Simulation summary

With r2SCAN, we obtain for zinc blende SiGe (+2.4% biaxial strain in (110), no Poisson relaxation) a lowest optical phonon at the zone centre (negative if imaginary) of 390.1 cm⁻¹. Calculations on HfSSe (C2/m, monoclinic) (lattice fixed to that of PtSSe) with HSE06 yield a computed band gap of 0.41 eV. With r²SCAN+D3(BJ), we obtain for Mg4BiSbN6 (Cm) a volume of 13.8 Å³ per atom. With PET-OMat-S (machine-learned potential), we obtain for Ti3Ta2CN4 (P-6m2, hexagonal) (remark: without LO-TO splitting) a highest zone-center phonon frequency of 677 cm⁻¹.